DFT results

| Formula | Functional | Remark | log10 k<sub>fwd</sub> (s⁻¹) at 200 °C | log10 k<sub>fwd</sub> (s⁻¹) at 300 °C | log10 k<sub>fwd</sub> (s⁻¹) at 400 °C | log10 k<sub>b</sub>(300 °C) in s⁻¹, backward reaction |
|---|---|---|---|---|---|---|
| reaction cyclo[C(CH)CHCHCHCH]* → CHCHCHCHCCH* on Hf/N-terminated HfN(100) | harmonic transition-state theory on r2SCAN+rVV10//rev-vdW-DF2 | the same calculation in rev-vdW-DF2 missed its lab check on barriers | -1.7 | 1.0 | 2.9 | 6.4 |